Simulation summary

CaB2N4H16 (#12) / rVV10 / lattice constant a 9.826 Å / lattice constant b 8.514 Å / lattice constant c 4.622 Å
Y2GeCl2, S substituting for Cl in a sheet, 1 in 14 / r²SCAN / lattice constant a 4.060 Å / height between the outermost atoms 6.400 Å / mean distance from the doped site to its 3 nearest neighbours 2.660 Å / change in area per atom -0.841 %
KAcCl4 (#227) / HSE06 / lattice constant a 14.49 Å / density 3.565 g/cm³ / mean distance to the nearest neighbour 3.025 Å / mean distance from K to its 8 nearest neighbours 3.277 Å
CaLaAl2Si2 (#164), Zr incorporated on the Ca sublattice (ZrCa), 1/4 substitution / r²SCAN / lattice constant a 4.191 Å / lattice constant c 8.619 Å / mean distance from the doped site to its 12 nearest neighbours 3.141 Å / change in volume per atom -3.846 %
Sc5Ni4Zn (#123) / r²SCAN / lattice constant a 3.178 Å / lattice constant c 15.99 Å / density 5.397 g/cm³ / mean distance to the nearest neighbour 2.741 Å / shortest distance between two atoms 2.717 Å
Cu2ZnGeTe4 (I-4), Ga substituting for Cu (site 1 of 2), 1 in 10 / r²SCAN / lattice constant a 6.066 Å / lattice constant c 12.08 Å / mean distance from the doped site to its 4 nearest neighbours 2.651 Å / change in volume per atom 2.174 %
Ti2CrCoPt2Al2 (#115), Mn incorporated on the Pt sublattice (MnPt) (site 1 of 2), 1/8 substitution / r²SCAN / lattice constant a 4.262 Å / lattice constant c 6.095 Å / mean distance from the doped site to its 8 nearest neighbours 2.590 Å / change in volume per atom -0.744 %
SrAgVO4 (#11), Ti incorporated on the vanadium sublattice (Ti_V), 1/4 substitution / PBEsol / lattice constant a 5.703 Å / lattice constant b 6.179 Å / lattice constant c 6.540 Å / mean distance from the doped site to its 4 nearest neighbours 1.825 Å / change in volume per atom 0.075 %
Gd2Nb2PO7 (#1), middle impurity pair / PBEsol / lattice constant a 6.870 Å / lattice constant b 6.920 Å / lattice constant c 7.459 Å / shortest distance between the two P atoms 2.123 Å
TiSTe (#10), Se incorporated on the Te sublattice (SeTe), 1/8 substitution / r2SCAN+D3(BJ) / lattice constant a 6.179 Å / lattice constant b 3.482 Å / lattice constant c 6.417 Å / mean distance from the doped site to its 3 nearest neighbours 2.539 Å / change in volume per atom -1.170 %
Al3PAsSb (#20), Mg incorporated on the Al sublattice (MgAl) (next to 2 P and 2 Sb), 1/12 substitution / r²SCAN / lattice constant a 5.808 Å / lattice constant b 17.43 Å / lattice constant c 5.758 Å / mean distance from the doped site to its 4 nearest neighbours 2.636 Å / change in volume per atom 1.171 %
Bi2Se3O10 (#15), Si incorporated on the Se sublattice (SiSe) (3-fold site), 1/6 substitution / HSE06 / lattice constant a 16.48 Å / lattice constant b 7.609 Å / lattice constant c 8.267 Å / mean distance from the doped site to its 3 nearest neighbours 1.612 Å / change in volume per atom 2.650 %
Sc3Co2Zn3 (P-62m) / r²SCAN / lattice constant a 6.681 Å / lattice constant c 3.354 Å
La10Ge3As3 (P-62m) / r²SCAN / lattice constant a 9.090 Å / lattice constant c 6.640 Å
alpha′-Ag3In (#221), vanadium incorporated on the Ag sublattice, 1/24 substitution / r²SCAN / lattice constant a 4.185 Å / mean distance from the doped site to its 12 nearest neighbours 2.953 Å / change in volume per atom 0.021 %
Ta2MoSi2C5 (P3m1), Nb substituting for Ta (site 1 of 2), 25% Nb / r²SCAN / lattice constant a 3.215 Å / lattice constant c 13.80 Å / mean distance from the doped site to its 4 nearest neighbours 2.109 Å / change in volume per atom 0.089 %